Q: What does TASK give for bromellite (BeO) (pressurized to 3 GPa)?
A: The directional harmonic mean hole mass ⟨1/mh*⟩⁻¹ is 0.833 m0.